DFT results

Formula & Space group & System & Theory & Remark & Result \\
\hline
e + ZnH(CF$_3$) → CF$_3$ + ZnH+ + 2e (dissociative ionization, gas phase) & - & - & ωB97M-V//ωB97X-D3(BJ) & not checked against measurements & thermochemical threshold energy at 0 K 11.04 eV \\
Mo & Im-3m & Si on Mo's site & r2SCAN & - & relaxation volume (216-site supercell) -3.6 Å³; distance from the defect atom to the nearest Mo atom 2.74 Å; Bader charge of the Si defect atom -0.56 e \\
wurtzite aluminum nitride & - & Mg interstitial, lowest-energy structure on the migration pathway & HSE06 & a rival form or path lies close; not checked against measurements & lowest principal value of the elastic dipole (positive if it expands the crystal) (charge +2, Fermi level at the valence band top) 7.7 eV; middle principal value of the elastic dipole (positive if it expands the crystal) (charge +2, Fermi level at the valence band top) 7.7 eV; highest principal value of the elastic dipole (positive if it expands the crystal) (charge +2, Fermi level at the valence band top) 19.9 eV \\
Cl on the Ni site at the (111) twin boundary in MnP-type NiSi & - & solute concentration per unit boundary area: 0.88 nm⁻² & r2SCAN & not checked against measurements & segregation energy from the same sort of site in bulk NiSi (negative if bound) (most stable site) -1.81 eV \\
low-density amorphous InGaZnO$_4$ (5.53 g/cm³) & - & Ga atom (bonded to 4 O; to 5 O without the defect; 2.48 Å from the defect) at an O vacancy (charge 0; the missing O was bonded to 2 In and 2 Ga; nearest metals Ga at 1.7 Å, In at 1.8 Å, In at 2.4 Å, Ga at 2.5 Å and In at 3.3 Å) & HSE06 on r2SCAN geometries & such values missed their lab check; a learned potential made the glass & quadrupole coupling C_Q of ⁷¹Ga 14.5 MHz \\
gaseous Al(iPr-amd)(CH3)2 & - & iPr-amd: N,N'-diisopropylacetamidinate & ωB97X-D3(BJ) & - & dipole moment 3.86 D \\
non-crystalline HfO$_2$ with 6.7 surface OH groups per square nanometer & - & reaction O-H* + Hf(NMe2)4 → O-Hf(NMe2)3* + HNMe2 (Hf(NMe2)4 = tetrakis(dimethylamido)hafnium), 1.19 nm² supercell & HSE06-D3(BJ)//r2SCAN+rVV10 & r2SCAN+rVV10 missed its lab check on barriers; a lower path may exist; one patch of a glass that a learned potential made & transition-state energy (relative to the separated reactants) -2.05 eV \\
HMe-amd adsorbed on Ni(111) & - & HMe-amd: N,N'-dimethylacetamidine & rev-vdW-DF2 & - & zero-point energy change on adsorption 0.04 eV; net Bader charge on the adsorbate -0.33 e; work function change on adsorption (one adsorbate per 0.85 nm²) -1.56 eV; highest harmonic wavenumber of the adsorbate 3285 cm-1 \\